{"compound": "ScPtF6", "space_group": "P-1", "method": "HSE06 hybrid DFT", "formation energy [eV/atom]": -2.60}
{"compound": "ScW2B6", "space_group": "P6/mmm", "method": "GGA-PBEsol", "formation energy [eV/atom]": -0.53}
{"compound": "WTi2SiC4", "space_group": "P3m1", "method": "HSE06 hybrid DFT", "formation energy [eV/atom]": 0.01}
{"compound": "HfTi2Ru3Fe3Ge3", "space_group": "Imm2", "method": "HSE06 hybrid DFT", "formation energy [eV/atom]": -0.47}
{"compound": "SrPd2Al3", "space_group": "P6/mmm", "method": "r2SCAN+rVV10", "formation energy [eV/atom]": -0.70}
{"compound": "Rb2Na2HgP2", "space_group": "R-3m", "method": "PET-MAD-S 1.6+D3(BJ) (machine-learned potential)", "formation energy [eV/atom]": -0.43}
{"compound": "Fe4PtNi", "space_group": "Cmmm", "method": "r2SCAN meta-GGA", "formation energy [eV/atom]": -0.13}
{"compound": "Ba4Cd2BiAsSb2", "space_group": "Pm", "method": "PET-MAD-S 1.6 (machine-learned potential)", "formation energy [eV/atom]": -1.02}
{"compound": "RbNa2P", "space_group": "R-3m", "method": "BEEF-vdW", "formation energy [eV/atom]": -0.27}
{"compound": "CoNi3Mn2", "space_group": "P3m1", "method": "GGA-PBEsol", "formation energy [eV/atom]": 0.01}
{"compound": "Ti3Ir2NiZn3", "space_group": "P-62m", "method": "MACE-MPA-0 (machine-learned potential)", "formation energy [eV/atom]": -0.53}
{"compound": "GdTmIn", "space_group": "P63/mmc", "method": "PET-OMat-S (machine-learned potential)", "formation energy [eV/atom]": -0.37}
{"compound": "ScAgSn2", "space_group": "P4/mmm", "method": "DFT-LDA", "remark": "doubtful: it includes the strain energy of another functional's geometry", "formation energy [eV/atom]": -0.41}
{"compound": "Sc3ZnC", "space_group": "P63/m", "method": "revTPSS", "remark": "doubtful: it includes the strain energy of another functional's geometry", "formation energy [eV/atom]": -0.39}
{"compound": "LiZnAs", "space_group": "P4/nmm", "method": "r2SCAN+rVV10", "remark": "doubtful: it includes the strain energy of another functional's geometry", "formation energy [eV/atom]": -0.54}
{"compound": "ZrNb3Ti4Ge4", "space_group": "Amm2", "method": "GGA-PBEsol", "formation energy [eV/atom]": -0.64}